Simulation summary

Calculations on Al$_{3}$CoGe$_{2}$Sc$_{3}$ [P$\bar{6}$2m, No. 189] with SevenNet-l3i5 (machine-learned potential) yield an elastic stiffness c44 of 53.24 GPa, a Voigt-Reuss-Hill Poisson ratio ν$_{VRH}$ of 0.309, a longitudinal sound velocity v$_{l}$ (polycrystalline) of 6.019 km s⁻¹, an aggregate shear-wave velocity V$_{S}$ of 3.162 km s⁻¹ and a Θ$_{D}$ (elastic) of 409.1 K.

Calculations on L12 AgPt$_{3}$ [Pm$\bar{3}$m, No. 221] with HSE yield a computed E$_{gap}$ of 0.0 eV.

Calculations on CaCl$_{4}$Na$_{2}$ [Cmmm, No. 65] with r²SCAN yield a mean atomic volume of 26 Å3/atom.

Calculations on CuIrSc$_{2}$ [Fm$\bar{3}$m, No. 225] (+2.4% biaxial strain in the (110) plane, other dimensions held) with GGA-PBEsol yield a lowest zone-center optical phonon frequency (negative if imaginary) of 82.88 cm-1.

With PET-OMat-S (machine-learned potential), we obtain for Ge$_{2}$HfO$_{8}$Zr [Immm, No. 71] (at 5 GPa) (remark: without LO-TO splitting) a top zone-centre optical mode of 792 cm-1.

With HSE, we obtain for K2ThCu2S4 [C2/m] (at 1.5 GPa) (remark: without LO-TO splitting) a top zone-centre optical mode of 316 cm-1.

Calculations on Ba$_{3}$N$_{2}$S$_{2}$Sr$_{2}$ [Cm, No. 8] with HSE yield an electron band mass of 0.35 mₑ.

Calculations on Ba$_{2}$IrNZn [P4/mmm, No. 123] (+2% uniaxial strain along [110]) with r²SCAN yield a lowest zone-center optical phonon frequency (negative if imaginary) of 26.73 cm-1.

Calculations on O$_{8}$SrTiV$_{2}$ [P$\bar{3}$m1, No. 164] with r2SCAN0 yield a computed E$_{gap}$ of 4.9 eV.

With HISS, we obtain for SrSbAs2 [C2/m] a computed E$_{gap}$ of 0.8 eV.

Calculations on AlAs$_{2}$Ga$_{4}$P$_{3}$ [Imm2, No. 44] with PET-OMat-S (machine-learned potential) yield a G$_{VRH}$ of 44.27 GPa, a Young's modulus (Voigt–Reuss–Hill average) of 109.6 GPa, a Voigt-Reuss-Hill Poisson ratio ν$_{VRH}$ of 0.237, a Vickers hardness predicted by an empirical model of 6.685 GPa, a longitudinal sound velocity v$_{l}$ (polycrystalline) of 5.565 km s⁻¹ and an aggregate shear-wave velocity V$_{S}$ of 3.265 km s⁻¹.

With DFT-LDA, we obtain for trigonal CsLiCdF₆ [P312, #149] a mean atomic volume of 16 Å3/atom.

Calculations on Hf2SnS3Se3 [P3m1] (-1.5% biaxial strain in the (0001) plane) with r2SCAN+D3(BJ) yield a lowest zone-center optical phonon frequency (negative if imaginary) of 18.39 cm-1.

Calculations on IrPtRuV [Pmmm, No. 47] (on the lattice of VFeIrPt) with HSE yield an electronic DOS in a window of about ±0.2 eV centered on the Fermi energy of 0.319 states/eV per atom and an average Fermi velocity of 7.632 10⁵ m/s.

With GGA-PBEsol, we obtain for Ba$_{2}$NbO$_{6}$Sn [Fm$\bar{3}$m, No. 225] (remark: doubtful: the cell and its end members may not have kept one structure) a ΔH$_{mix}$ relative to BaNbO$_{3}$ (Pm$\bar{3}$m) and BaSnO$_{3}$ (Pm$\bar{3}$m) of 64.31 meV atom⁻¹.

With sX-LDA, we obtain for CsRbSe [P4/nmm, No. 129] (on the lattice of CsKSe) a computed E$_{gap}$ of 2.6 eV.

Calculations on HfN$_{3}$Y$_{2}$ [P$\bar{3}$m1, No. 164] with GGA-PBEsol yield an electronic DOS in a window of about ±0.2 eV centered on the Fermi energy of 0.183 states/eV per atom, a G$_{VRH}$ of 150.5 GPa, a Young's modulus (Voigt–Reuss–Hill average) of 363.2 GPa, an elastic stiffness c11 of 399.4 GPa, an elastic stiffness c12 of 101.8 GPa and an elastic stiffness c13 of 114.5 GPa.

With PET-OMAD-S (machine-learned potential), we obtain for Ca2AgAl7 [P4mm] a B$_{0}$ of 60 GPa.

With r²SCAN, we obtain for Na2NiZnO4 [P2/m] (+1.2% uniaxial strain along [100]) a largest Ni–ligand distance in the first coordination shell of 1.925 Å and an average transverse strain of -0.280 %.

With SevenNet-0 (machine-learned potential), we obtain for PdPt$_{3}$V$_{2}$ [Pmm2, No. 25] a B$_{0}$ of 219 GPa.

With HISS+SOC, we obtain for CV$_{2}$Zr [Cmcm, No. 63] a mean atomic volume of 13 Å3/atom.

With HSE, we obtain for As$_{3}$Ge$_{2}$HgMgP [P1, No. 1] a computed E$_{gap}$ of 0.9 eV.

With r²SCAN, we obtain for HgSSe$_{4}$Zn$_{4}$ [I$\bar{4}$m2, No. 119] (remark: without LO-TO splitting) a top zone-centre optical mode of 294 cm-1.

Calculations on HgMg$_{2}$S$_{6}$Zn$_{3}$ [P3m1, No. 156] with SevenNet-l3i5 (machine-learned potential) yield a mean atomic volume of 22 Å3/atom.